bare Al(111), ordered monolayer of the phosphonic acid C11H23O3P (R-PO(OH)2 → RPO3H* + ½ H2, R = undec-10-enyl), 4.15 molecules per nm², 2 per cell by rev-vdW-DF2 (remark: this kind of calculation missed its lab check; such changes were mostly too negative; a thicker slab binds a little more weakly) -> work function shift relative to the uncoated surface -1.46 eV